Simulation summary

| crystal | case | method | remark | initial-state contribution to the In 1s binding energy shift from the average over In atoms in the defect-free film [eV] | In 1s BE shift (initial state only, same atom, defective minus pristine) [eV] |
|---|---|---|---|---|---|
| amorphous In-Ga-Zn oxide (In:Ga:Zn = 1:2:1) | In atom (with a share of the trapped electrons; neighbours O at 2.12 and 2.40 Å; nearest metal Zn at 3.06 Å; 2.96 Å from the defect) at interstitial H (charge -1; as a hydroxyl; nearest metals Ga at 2.4 Å, Zn at 2.6 Å, In at 3.0 Å, Ga at 3.1 Å and Ga at 3.5 Å) | DFT-r2SCAN | not checked against measurements; a learned potential made the glass; it may ionize in a larger cell; metals trap two of the electrons, and in HSE06 such forms are almost never as stable as charge +1; without the cell's charged background, about 0.2 eV higher per unit of positive charge; with the core hole its sign may differ | -0.04 | -0.48 |